Computed values

* Sc4Hf4Zr [C2/m]: r2SCAN meta-GGA plasma frequency ω_p 2.52 eV, Fermi-surface rms average of v_F 2.50 ×10⁵ m/s, resistivity–mean free path product (ρλ) 20.3 ×10⁻¹⁶ Ω m², lowest plasma frequency ω_p 1.59 eV, largest principal value of ω_p 3.34 eV, resistivity–mean free path product along the best axis 11.7 ×10⁻¹⁶ Ω m²
* Mn3Fe2Ti(PO4)6 [P1]: r²SCAN+U spontaneous magnetization 0.30 T